First-principles data

Ga2InN3 (space group P-3m1), (10-10) surface, 10.7 Å film by DFT-PBEsol => electron work function 3.4 eV
InGaSSe (space group R3m, #160) by PBE+D3(BJ) => lowest zone-centre optic mode frequency (negative when imaginary) 52.89 cm⁻¹
Ni (space group R-3m, #166), neutral single vacancy, (111)-oriented, in-plane biaxial strain of +1.6%, supercell size 27 atoms by DFT-PBE => average nearest-neighbor outward relaxation at the defect site -0.024 Å, maximum host-atom displacement 0.028 Å
PbSe, film with its surfaces parallel to the (110) planes, ~13 Å thick, outermost Pb replaced by Ge by DFT (LDA) => valence band maximum below the vacuum level 5.5 eV
In6Se3TeS2 (space group Cm) by PBE+D3(BJ) => density 5.259 g/cm^3, average nearest-neighbor distance 2.627 Å, a-axis length 6.979 Å, unit-cell edge length b 12.08 Å, lattice constant c 8.674 Å, conventional-cell β 105.2 deg
WSSe (space group P-3m1, #164) by PBE+D3(BJ) => mean atomic volume 19 Å^3/atom
InAlN2 (space group P3m1, #156), (11-20) surface plane, 5.0 Å thick by DFT-r2SCAN => E_vac − E_CBM 4.4 eV
Ti4Co7Ge6 (space group Im-3m, #229), neutral cobalt-on-germanium antisite defect, 34-site supercell, all Δμ = 0 relative to the elemental phases by PET-OMat-S (machine-learned potential) => defect formation enthalpy ΔH_f 1.4 eV
NiRh3Cu2Al2 (space group Fmm2, #42) by PET-OMat-S (machine-learned potential) => bulk modulus K 177 GPa
Hf2ZrCN2 (space group P-3m1, #164) by rSCAN => density of electronic states g(E) within roughly 0.4 eV on either side of the Fermi level 0.272 states/eV per atom
ScAu2 (space group I4/mmm, #139), substitutional titanium on the scandium site, substituted fraction x = 1/9 by DFT-PBEsol => a-axis length 3.493 Å, lattice constant c 8.663 Å, average bond length at the dopant site (10 nearest neighbors) 2.833 Å, volumetric strain based on volume per atom -0.906 %
Ti3WC2 (space group Ima2, #46), substitutional boron on the carbon site (next to 4 Ti and 2 W), substituted fraction x = 1/8 by PET-OMAD-S (machine-learned potential) => ΔE_sub 0.9 eV